Calculated properties

With LDA, we obtain for layer-ordered wurtzite AlN with dopants filling adjoining basal planes in succession (Mg on 12.5% and Hf on 12.5% of all cation sites) (monodomain state, Al36Mg6Hf6N48 cell at its equilibrium lattice parameters) (remark: the same calculation in r2SCAN+rVV10 missed its lab check) a piezoelectric tensor component d33 of 6.9 pm/V, a piezoelectric tensor component d31 of -2.9 pm/V, a piezoelectric tensor component d15 of -5.9 pm/V and a d33,f with in-plane substrate clamping, along c of 4.65 pm/V.

Calculations on Gd,Nb-codoped polar orthorhombic ZrO2 (Pca2₁) with 6.25% Gd and 6.25% Nb on the cation sites (zero stress, single Zr28Gd2Nb2O64 SQS, single domain, axis 1 ∥ long axis, axis 3 ∥ P (fluorite reference)) with LDA (remark: not checked against measurements) yield a piezoelectric tensor component d33 of -3.9 pm/V, a piezoelectric tensor component d31 of -0.9 pm/V, a piezoelectric tensor component d32 of -2.9 pm/V, a piezoelectric tensor component d15 of -2.0 pm/V, a piezoelectric tensor component d24 of 10.1 pm/V and a d33,f with in-plane substrate clamping, along c of -5.28 pm/V.

Calculations on wurtzite AlN with 4.17% B on the cation sublattice (stress-free, Al46B2N48 SQS supercell, one configuration, monodomain) with r2SCAN+rVV10 (remark: this method missed its lab check) yield a piezoelectric tensor component d33 of 4.8 pm/V, a piezoelectric tensor component d31 of -2.0 pm/V, a piezoelectric tensor component d15 of -2.2 pm/V and a d33,f with in-plane substrate clamping, along c of 3.74 pm/V.

Calculations on HfO2 (polar orthorhombic Pca2₁) doped with Yb on 6.25% of the cation sublattice and charge-balanced by vacancies on 1.56% of O sites (zero stress, single Hf30Yb2O63 SQS, single domain, axis 1 ∥ long axis, axis 3 ∥ P (fluorite reference)) with PBEsol (remark: not checked against measurements) yield a piezoelectric tensor component d33 of -1.9 pm/V, a piezoelectric tensor component d31 of -2.1 pm/V, a piezoelectric tensor component d32 of -2.0 pm/V, a piezoelectric tensor component d15 of -2.2 pm/V, a piezoelectric tensor component d24 of 7.6 pm/V and a d33,f with in-plane substrate clamping, along c of -3.23 pm/V.

With HSE06, we obtain for wurtzite Al0.75Sc0.25N co-doped with Be on 4.17% of cation sites and O on 4.17% of anion sites (stress-free, Al34Sc12Be2N46O2 SQS supercell, one configuration, monodomain) (remark: the same calculation in r2SCAN+rVV10 missed its lab check) a piezoelectric tensor component d33 of 15.9 pm/V, a piezoelectric tensor component d31 of -5.8 pm/V, a piezoelectric tensor component d15 of -2.3 pm/V and a d33,f with in-plane substrate clamping, along c of 9.72 pm/V.

Calculations on (B, Gd)-codoped w-AlN with B on 4.17% and Gd on 4.17% of cation sites (stress-free, Al44B2Gd2N48 SQS supercell, one configuration, monodomain) with LDA (remark: the same calculation in r2SCAN+rVV10 missed its lab check) yield a piezoelectric tensor component d33 of 6.5 pm/V, a piezoelectric tensor component d31 of -2.7 pm/V, a piezoelectric tensor component d15 of -3.6 pm/V and a d33,f with in-plane substrate clamping, along c of 4.62 pm/V.

With PBEsol, we obtain for La–Ge co-doped polar o-phase HfO2 (Pca2_1) with La on 12.5% and Ge on 6.25% of cation sites, compensated by vacancies on 3.12% of O sites (zero stress, single Hf26La4Ge2O62 SQS, single domain, axis 1 ∥ long axis, axis 3 ∥ P (fluorite reference)) (remark: not checked against measurements; the polar phase is strongly distorted; uncertain, as one strain is very soft) a piezoelectric tensor component d33 of -2.1 pm/V, a piezoelectric tensor component d31 of -6.4 pm/V, a piezoelectric tensor component d32 of 2.4 pm/V, a piezoelectric tensor component d15 of -14.2 pm/V and a piezoelectric tensor component d24 of 9.3 pm/V.

Calculations on wurtzite Al0.67Sc0.33N with In on 12.5% of the cation sites (stress-free, one quasi-random Al26Sc16In6N48 cell, single domain) with LDA (remark: the same calculation in r2SCAN+rVV10 missed its lab check) yield a piezoelectric tensor component d33 of 26.9 pm/V, a piezoelectric tensor component d31 of -9.9 pm/V, a piezoelectric tensor component d15 of -3.2 pm/V and a d33,f with in-plane substrate clamping, along c of 13.15 pm/V.

With r2SCAN+rVV10, we obtain for (Li, Hf)-codoped w-AlN with Li on 12.5% and Hf on 25% of cation sites (stress-free, Al30Hf12Li6N48 SQS supercell, one configuration, monodomain) (remark: this method missed its lab check) a piezoelectric tensor component d33 of 43.2 pm/V, a piezoelectric tensor component d31 of -14.8 pm/V, a piezoelectric tensor component d15 of -1.8 pm/V and a d33,f with in-plane substrate clamping, along c of 20.64 pm/V.

Calculations on Al,W-codoped polar orthorhombic Hf0.5Zr0.5O2 (Pca2₁) with 12.5% Al and 6.25% W on the cation sites (zero stress, single Hf13Zr13Al4W2O64 SQS, single domain, axis 1 ∥ long axis, axis 3 ∥ P (fluorite reference)) with PBEsol (remark: not checked against measurements; uncertain, as one strain is very soft) yield a piezoelectric tensor component d33 of -4.1 pm/V, a piezoelectric tensor component d31 of -15.5 pm/V, a piezoelectric tensor component d32 of -3.5 pm/V, a piezoelectric tensor component d15 of -17.8 pm/V and a piezoelectric tensor component d24 of 9.2 pm/V.

Calculations on wurtzite ZnO with 33.3% Mg on the cation sublattice (stress-free, Zn32Mg16O48 SQS supercell, one configuration, monodomain) with HSE06 (remark: the same calculation in r2SCAN+rVV10 missed its lab check) yield a piezoelectric tensor component d33 of 12.3 pm/V, a piezoelectric tensor component d31 of -5.6 pm/V, a piezoelectric tensor component d15 of -9.1 pm/V and a d33,f with in-plane substrate clamping, along c of 6.65 pm/V.

With LDA, we obtain for (Sr, Si)-codoped w-GaN with Sr on 8.33% and Si on 8.33% of cation sites (stress-free, Ga40Sr4Si4N48 SQS supercell, one configuration, monodomain) (remark: the same calculation in r2SCAN+rVV10 missed its lab check) a piezoelectric tensor component d33 of 4.4 pm/V, a piezoelectric tensor component d31 of -1.9 pm/V, a piezoelectric tensor component d15 of -4.6 pm/V and a d33,f with in-plane substrate clamping, along c of 3.13 pm/V.

With r2SCAN+rVV10, we obtain for wurtzite GaN with 25% Gd on the cation sublattice (stress-free, Ga36Gd12N48 SQS supercell, one configuration, monodomain) (remark: this method missed its lab check) a piezoelectric tensor component d33 of 9.7 pm/V, a piezoelectric tensor component d31 of -4.5 pm/V, a piezoelectric tensor component d15 of -5.5 pm/V and a d33,f with in-plane substrate clamping, along c of 5.58 pm/V.

Calculations on wurtzite GaN with P on 4.17% of the anion sites (stress-free, Ga48P2N46 cell, single domain) with HSE06 (remark: the same calculation in r2SCAN+rVV10 missed its lab check) yield a piezoelectric tensor component d33 of 2.5 pm/V, a piezoelectric tensor component d31 of -1.3 pm/V, a piezoelectric tensor component d15 of -2.8 pm/V and a d33,f with in-plane substrate clamping, along c of 1.90 pm/V.

With HSE06, we obtain for HfO2 (polar orthorhombic Pca2₁) doped with Sm on 18.8% of the cation sublattice and charge-balanced by vacancies on 4.69% of O sites (zero stress, single Hf26Sm6O61 SQS, single domain, axis 1 ∥ long axis, axis 3 ∥ P (fluorite reference)) (remark: not checked against measurements; the polar phase is strongly distorted) a piezoelectric tensor component d33 of -1.1 pm/V, a piezoelectric tensor component d31 of -0.9 pm/V, a piezoelectric tensor component d32 of -0.5 pm/V, a piezoelectric tensor component d15 of 2.2 pm/V, a piezoelectric tensor component d24 of 6.9 pm/V and a d33,f with in-plane substrate clamping, along c of -1.38 pm/V.

Calculations on wurtzite Zn0.67Mg0.33O:Ti with 2.08% cation-site substitution and 2.08% of cation sites vacant for charge compensation (stress-free, Zn30Mg16TiO48 SQS supercell, one configuration, monodomain) with PBEsol (remark: the same calculation in r2SCAN+rVV10 missed its lab check) yield a piezoelectric tensor component d33 of 17.2 pm/V, a piezoelectric tensor component d31 of -7.4 pm/V, a piezoelectric tensor component d15 of -10.8 pm/V and a d33,f with in-plane substrate clamping, along c of 8.64 pm/V.